First-principles data

With PBEsol, we obtain for Co occupying a Si site at the coincidence-site-lattice Σ5 (310)[001] symmetric tilt boundary in fluorite CoSi₂ (0.89 nm² per antisite atom) (remark: not checked against measurements; the fracture surfaces are metastable) a ΔW_sep per antisite atom (Rice-Wang, negative for embrittlement), antisite atom in its lowest-energy site on either fracture surface of -0.89 eV. With binary-encounter-Bethe (BEB) theory on Hartree-Fock orbitals with an ωB97M-V threshold, we obtain for gaseous Pd(CO)4 (name: tetracarbonylpalladium) (remark: not checked against measurements; Hartree-Fock's electronic state may differ from DFT's) an electron-impact total ionization cross section (TICS) at 70 eV of 15.4 Å², an electron-impact total ionization cross section (TICS) at 100 eV of 15.8 Å², an electron-impact total ionization cross section (TICS) at 200 eV of 13.7 Å², an electron-impact total ionization cross section (TICS) at 500 eV of 8.61 Å² and an electron-impact total ionization cross section (TICS) at 1000 eV of 5.38 Å². With PBEsol, we obtain for C on O's site in a stack of amorphous HfO2 and amorphous SiO2 between TiN(001) electrodes with 1.7 more O per nm² (2.1 Å off the electrode's outermost plane at interface 1 (with a-HfO₂), site: 2 Hf + 1 Ti, 8.6×10¹³ per cm²) (remark: one site in one model) a ΔN_Bader of the electrode due to the defect (positive for electrons gained) of -0.54 and a net Bader charge of the C atom of -1.52 e. With RPBE//rev-vdW-DF2, we obtain for breakdown of CHNCH₂CH₂N already adsorbed on Al/Ni-terminated NiAl(110) into NCH₂CH₂N* and CH* an activation barrier relative to the adsorbed reactant of 1.10 eV. With r2SCAN, we obtain for the 18 O atoms (those within 4 Å of the defect) at an O vacancy holding one H (charge -1; as H on metal; the missing O was bonded to 3 In and 1 Zn; nearest metals In at 1.9 Å, In at 2.2 Å, In at 2.2 Å, In at 2.4 Å and Zn at 2.9 Å) in amorphous indium gallium zinc oxide with an atomic ratio of In:Ga:Zn = 4:2:3 (remark: not checked against measurements; a learned potential made the glass; it may ionize in a larger cell; metals trap two of the electrons, and in HSE06 such forms are almost never as stable as charge +1; without the cell's charged background, about 0.2 eV higher per unit of positive charge) a mean initial-state chemical shift in O 1s binding energy with respect to the same sites in the defect-free host of -0.09 eV. With r²SCAN on r²SCAN+rVV10 geometries, we obtain for a Hf atom (bonded to 4 Br, and to 2 O of the surface) of intact adsorbed HfBr4 on Mo(110), with half a layer of O in threefold hollows (2×1) (coverage 0.89 per nm²) (remark: partly dissociated, with a bond stretched by over 18%) a ground-state q_Bader(Hf) of 2.26 e, a q_Bader(Hf) with the core hole (hole charge included) of 2.04 e and a change in adsorbate Bader electron population from the ground state to the core-hole state (overestimates electron transfer) of 1.00. With HSE06//r²SCAN+rVV10, we obtain for the reaction OH(surface) + 1/2 Cl2(g) → Cl(surface) + 1/2 O2(g) + 1/2 H2(g) on hydroxylated monoclinic HfO₂(001), with 7.6 bridging OH per nm², after replacing 7.6 OH per nm² by Cl (periodic surface cell, 1.05 nm² in area) (remark: not checked against measurements) a ΔEr averaged over coverage from 0 to this value of 1.84 eV. With ωB97X-D3(BJ), we obtain for the gas-phase abstraction ScCl3 + SiH3 → ScCl2 + SiH3Cl a ΔS‡(298 K, 1 bar) relative to separated reactants on the doublet surface of -144.0 J/(mol K) and a ΔZPE‡ (doublet, relative to separated reactants) of 8.4 kJ/mol. With CCSD(T)//ωB97X-D3(BJ), we obtain for the gas-phase dissociation GeMeF → GeF + CH3 (remark: not checked against measurements) a bond cleavage energy at 0 K of 2.79 eV. With rev-vdW-DF2, we obtain for gaseous Ga(hmds)2(C7H13N)H (C7H13N has SMILES C1CN2CCC1CC2) (from the crystal with space group P-1, 2 formula units per primitive cell) a permanent dipole moment of 5.78 D and an average length of the Ga–N bonds of 1.999 angstrom. With ωB97M-V//ωB97X-D3(BJ), we obtain for the gas-phase dissociation GaMe2(vinyl)⁺ → GaMe2 + C2H3⁺ (remark: not checked against measurements) an energy of dissociation at 0 K of 3.42 eV. With CCSD(T)//ωB97X-D3(BJ), we obtain for gaseous SiMe(NH2)2 (name: diamido(methyl)silicon) (remark: not checked against measurements) an IP_vert of 6.80 eV, an adiabatic ionization energy of 5.42 eV, an EA_v of 0.26 eV, an adiabatic EA of 0.82 eV and a vertical detachment energy of the anion of 1.67 eV. With r²SCAN+rVV10, we obtain for polar orthorhombic (Pca21) Hf0.5Zr0.5O2 with Ba on 6.25% of the cation sites and compensating vacancies on 3.12% of the O sites (stress-free, one quasi-random Hf15Zr15Ba2O62 cell, single domain, axis 1 the long one and 3 along the polarization as counted from fluorite) (remark: not checked against measurements) a stiffness tensor element c44 of 87 GPa, a stiffness tensor element c55 of 80 GPa and a stiffness tensor element c66 of 105 GPa. Calculations on the bond-breaking step that turns adsorbed CH₃ into adsorbed CH₂ plus hydrogen adatom on Co/Si-terminated CoSi(100) with r²SCAN+rVV10//rev-vdW-DF2 (remark: not checked against measurements; the slab's lower magnetic state isn't used) yield a ΔE of reaction with adsorbates at infinite separation of 0.53 eV. Calculations on As on Si's site next to N on O's site in alpha-quartz SiO2 (P3221) (charge +1, spin 1/2, about C1 symmetry, nucleus: As with 3 O at 1.68 Å and 1 N at 1.76 Å, part of the defect, 1.76 Å from the atom with the most spin) with HSE06 (remark: the isotropic part lacks core polarization; in a test radical the isotropic part was over 25% off the all-electron value) yield an isotropic part of the ⁷⁵As hyperfine interaction of -123 MHz and a ⁷⁵As dipolar hyperfine coupling A_dip (A∥ = A_iso + 2A_dip) of -3.68 MHz. Calculations on Si-terminated IrSi(011) slab (axes b < a < c) carrying adsorbed IrH with optB88-vdW//rev-vdW-DF2 (remark: the same calculation in rev-vdW-DF2 missed its lab check) yield a reaction energy for formation from Ir(s) and H₂(g) of 0.59 eV. With harmonic transition-state theory on RPBE//rev-vdW-DF2, we obtain for the reaction Ir(hfac)* → Ir(CF3C(O)CC(CF3)O)* + H* on Ir(211) (hfac: hexafluoroacetylacetonate) a base-10 logarithm of the forward reaction rate constant in s⁻¹ at 200 °C of 7.0, a base-10 logarithm of the forward reaction rate constant in s⁻¹ at 300 °C of 8.1, a base-10 logarithm of the forward reaction rate constant in s⁻¹ at 400 °C of 9.0 and a log10 of the reverse rate constant in s⁻¹ at 300 °C, per site at unit coverages of 4.1. Calculations on a Ga atom (bonded to 5 O; 3.51 Å from the defect) at an O vacancy holding one H (charge +1; as H on metal; the missing O was bonded to 1 In and 3 Ga; nearest metals Ga at 2.0 Å, In at 2.3 Å, Ga at 2.4 Å, Ga at 2.9 Å and In at 3.6 Å) in amorphous In-Ga mixed oxide with a molar In-to-Ga ratio of 1:5 with r2SCAN (remark: not checked against measurements; a learned potential made the glass; without the cell's charged background, about 0.2 eV higher per unit of positive charge; with the core hole its sign may differ) yield a Ga 1s BE shift (initial state only) vs. mean Ga BE of the defect-free film of -0.44 eV and a Ga 1s binding energy shift without final-state effects, relative to the same atom in the absence of the defect of -0.02 eV. Calculations on an ordered monolayer of the thiol C10H5F17S (R-SH → RS* + H*, R = 1H,1H,2H,2H-perfluorodecyl, H* on a surface anion) on bare wurtzite ZnO(10-10) (1-molecule cell, 1.99 molecules/nm²) with rev-vdW-DF2 (remark: this kind of calculation missed its lab check; such changes were mostly too negative) yield a coating-induced vacuum level shift without band bending of -0.33 eV. With RPBE, we obtain for Mn at the Σ7 twist grain boundary on the (111) plane of fcc Cu (solute concentration at the boundary of 1 atom/1.16 nm²) (remark: only its sign in r2SCAN was checked against measurements) a Rice-Wang change in work of separation per solute atom, solute at its most stable site on either fracture surface (negative if embrittling) of 0.09 eV. Calculations on gaseous SnF4(PH3)⁻ (doublet, in loosely held pieces, anion of: tetrafluoro(phosphine)tin) with ωB97X-D3(BJ) yield a q_Hirshfeld(Sn) of 0.49 e, a lowest F Hirshfeld atomic charge of -0.38 e, a most positive F net atomic charge by Hirshfeld partitioning of -0.34 e, a Sn Hirshfeld spin population of 0.61, a least positive Hirshfeld spin population of any fluorine atom of 0.04 and a highest Hirshfeld atomic spin density on any F atom of 0.15. With rev-vdW-DF2, we obtain for loss of one I atom from adsorbed WO₂I₂ to the surface, forming WO₂I* and I*, on Si-terminated WSi₂(112) in the tetragonal phase (remark: this method missed its lab check; the saddle is mainly another motion than the bond's breaking) an apparent activation barrier, referenced to the gas-phase reactant of -3.01 eV. With r2SCAN, we obtain for Se on Si's site in zinc-blende SiGe (F-43m) (an ordered alloy, in its lowest form at each charge) (remark: not checked against measurements) a relaxation volume in charge state 0 of 9.5 Å^3, a rate of change of formation energy with (001) in-plane biaxial tensile strain at charge 0 of -65 meV/% and a slope of defect formation energy vs. axial tensile strain, uniaxial stress in the [110] direction, q = 0 of -31 meV/%. Calculations on the H-vacancy pair (Hᵢ–V_O) in sapphire (Al₂O₃) (charge +1, atom: Al with 5 O at 1.84 to 1.95 Å and 1 H at 1.91 Å, 1.9 Å from the defect) with PBEsol ΔSCF on r²SCAN geometries (remark: such values missed their lab check, which had only other elements; the H fills the vacancy) yield an Al 2p core-level shift relative to the perfect crystal of 0.50 eV. With HSE06 ΔSCF, we obtain for a Si atom (bonded to 3 O at 1.62 to 1.64 Å and 1 Si at 2.38 Å; 1.4 Å from the defect's centre; 3.7 Å into the amorphous SiO2 from the interface) at an O vacancy (charge 0; 5.1 Å into the amorphous SiO2 from the interface) in a stack of SiO₂ layer on the (111) surface of silicon (remark: atoms' shifts narrowly missed their lab check; one small model of the interface; the frozen core made Si's shifts 12% too large in test molecules; includes this model's interface dipole) a Si 2p CLS vs. the average BE inside defect-free Si of 3.08 eV. Calculations on an unsupported 6-cation-layer (001) slab cleaved from ferroelectric o-Hf₀.₅Zr₀.₅O₂ (Pca21) (slab with 1 HF taken up per side in a 26 Å² cell, c as the polar axis, Hf planes alternating with Zr planes, positive/negative faces defined as cut) with LDA on r²SCAN+rVV10 geometries (remark: not checked against measurements; the film left that phase as it relaxed, and what it became depends on the search; rough, as the bare film leaves this phase) yield an adsorption energy per HF relative to the bare film (negative if favorable) of -2.581 eV. Calculations on a Zn atom (bonded to 4 O; to 5 O without the defect; 2.26 Å from the defect) at an O vacancy holding one H (charge +1; as H on metal; the missing O was bonded to 1 Ga and 3 Zn; nearest metals Ga at 1.7 Å, Zn at 2.1 Å, Zn at 2.1 Å, Zn at 2.3 Å and Ga at 3.0 Å) in amorphous indium gallium zinc oxide with an atomic ratio of In:Ga:Zn = 1:3:2 with r2SCAN (remark: such values missed their lab check; a learned potential made the glass) yield a QCC C_Q for Zn-67 of -35.8 MHz and a η (EFG) of 0.82. Calculations on the gas-phase dissociative ionization e⁻ + CH2NH2 → CH2=NH + H⁺ + 2 e⁻ (parent molecule: aminomethyl radical) with B2GP-PLYP-D3(BJ)//ωB97X-D3(BJ) (remark: not checked against measurements) yield a thermochemical threshold Eth(0 K) of 15.16 eV. Calculations on the surface step CCHCHCHCH(C)O* + O* → CCHCCHCH(C)O* + OH* on the (10-15) face of ruthenium with rev-vdW-DF2 (remark: not checked against measurements) yield a ΔE of reaction with adsorbates at infinite separation of 0.82 eV. Calculations on O-deficient site (V_O) with added N close to the a-Al₂O₃/a-SiO₂ interface (in the amorphous Al₂O₃, 0.6 Å away from interface 1) with HSE06 (remark: one site in one model; an unsure charge correction; not checked against measurements) yield a N binding energy at fixed charge state q = +1 (free-atom reference, positive = bound) of 4.48 eV. With PBEsol + Boltzmann transport with electron-phonon scattering, we obtain for L12 CuAu₃ (remark: the same calculation in r2SCAN missed its lab check on Hall coefficients for a constant mean free path) an initial slope dρ_H/dB of the ordinary Hall resistivity at 295 K (negative if electron-like) of -0.347 ×10⁻¹⁰ m³/C and a Hall mobility limited by electron-phonon scattering at T = 295 K of 7.2 cm2/V·s. Calculations on the reaction Ru(tmm)(CO)3 → Ru(tmm)(CO)2* + CO (Ru(tmm)(CO)3 = tricarbonyl(trimethylenemethane)ruthenium) at a full inhibitor layer of CF3COOH (bound by CF3COOH + NH2* → C2O2F3* + NH3; 3.4 per nm²), less one molecule per cell, on amorphous Si₃N₄ with surface densities of 4.3 NH₂ and 4.3 NH per nm² (1.16 nm² of surface per supercell) with rev-vdW-DF2//r²SCAN+rVV10 (remark: not checked against measurements; its edge-sharing tetrahedra may be unusually reactive; one patch of a glass that a learned potential made; the slab has a lower form) yield a ΔE_rxn (separated reactants → adsorbed products) of 0.79 eV and a reaction energy from the separated reactants to the separated products of 0.92 eV.